crystal & space group & theory & result \\
\hline
Sr$_2$MgIn$_4$Ga$_3$ intermetallic & P$\bar{4}$m2, no. 115 & DFT (r2SCAN) & mean Bader basin volume (Sr) 21.3 Å³; mean Bader basin volume (Mg) 8.5 Å³; mean Bader basin volume (In) 31.5 Å³; mean Bader basin volume (Ga) 25.6 Å³ \\
Co$_3$Ga$_2$Ge (cobalt gallium germanide) & Cmmm, no. 65 & DFT (r2SCAN) & electrons per atom (filled shells, Ge 4s) 1.3; band centre from the Fermi level (filled shells, Ge 4s) -10.08 eV; electrons per atom (filled shells, Ge 4p) 2.9; band centre from the Fermi level (filled shells, Ge 4p) -5.06 eV \\